Computed values

Q: What does ωB97M-V/C-PCM//B3LYP-D4 give for the aqueous cleavage of the Ga-P bond of Ga(OH)2(H2O)-PH2 (a cluster model of GaP) by OH⁻ (6 further explicit waters, etchant at 1 mol/L, hydrolysis) (remark: this method missed its lab check; includes the metal's uptake of water; the metal may hold too few waters)?
A: The ΔG(separated reactants → reactant complex) at 25 °C is -74.7 kJ/mol, the Gibbs energy of the first transition state relative to the separated reactants (Ga-P breaks, 25 °C) is 10.4 kJ/mol, the Gibbs energy of the intermediate relative to the separated reactants (with the bond broken and no new group other than water on the metal, 25 °C) is 8.3 kJ/mol and the G(product complex) − G(separated reactants) at 25 °C is -73.6 kJ/mol.

Task: estimate the ωB97M-V/SMD//B3LYP-D4 result for the aqueous oxidation of the Si-Si bond of SiF3-Si(SiH3)3 (a cluster model of silicon) by HO2⁻ (3 further explicit waters, etchant at 1 mol/L, multistep oxidation) (remark: this method missed its lab check).
Answer: ΔG(separated reactants → reactant complex) at 25 °C 16.8 kJ/mol, free energy of the adduct intermediate relative to the isolated reactants at 25 °C -60.8 kJ/mol, Gibbs energy of the second transition state relative to the separated reactants (2 Si-O bonds form, Si-Si breaks, O-O breaks and 2 H transfers, 25 °C) -25.1 kJ/mol and G(product complex) − G(separated reactants) at 25 °C -578.6 kJ/mol

Task: estimate the ωB97M-V/SMD//B3LYP-D4 result for the aqueous cleavage of the Ti-N bond of Ti(OOH)(OH)2-NHTi(OH)3 (a cluster model of titanium nitride in peroxide) by HF2⁻ (3 further explicit waters, etchant at 1 mol/L, a path on which the metal first binds the new group) (remark: this method missed its lab check; includes the metal's uptake of water; the metal may hold too few waters; forms with a further bridge, which can be much lower, were left out).
Answer: ΔG(separated reactants → reactant complex) at 25 °C 11.4 kJ/mol, ΔG‡(TS1) vs. separated reactants (Ti–F formation + H transfer, 25 °C) 23.5 kJ/mol, ΔG of the first intermediate (bond unbroken, new non-aqua ligand on the metal) vs. separated reactants at 25 °C -23.6 kJ/mol, free energy of the second transition state (formation of the Ti–F bond) relative to the isolated reactants at 25 °C -4.9 kJ/mol, ΔG(separated reactants → Int2) at 25 °C, with the bond still intact and a new ligand other than water on the metal -63.1 kJ/mol and Gibbs free energy of TS3 (Ti-N bond cleavage) relative to the separated reactants at 25 °C -39.6 kJ/mol

Task: estimate the ωB97M-V/C-PCM//B3LYP-D4 result for the aqueous cleavage of the Si-O bond of Si(OH)3-OCH3 (a cluster model of deposited SiO2) by OH⁻ (microsolvated by 3 extra waters, 1 mol/L etchant, associative route) (remark: this method missed its lab check).
Answer: ΔG(separated reactants → reactant complex) at 25 °C -12.5 kJ/mol, Gibbs free energy of the first transition state (Si-O bond formation) relative to the separated reactants at 25 °C 33.7 kJ/mol, free energy of the adduct intermediate relative to the isolated reactants at 25 °C 9.4 kJ/mol, ΔG‡(TS2) with respect to the separated reactants for Si–O bond scission at 25 °C 32.1 kJ/mol and G(product complex) − G(separated reactants) at 25 °C -14.7 kJ/mol